{"compound": "PuTe2", "space_group": "P4/nmm", "system": "(001) surface, 8.7 Å film", "method": "r2SCAN", "work function [eV]": 4.50}
{"compound": "GaPdY2", "space_group": "P4/mmm", "system": "(110) surface, 12.4 Å film", "method": "LDA", "work function [eV]": 3.68}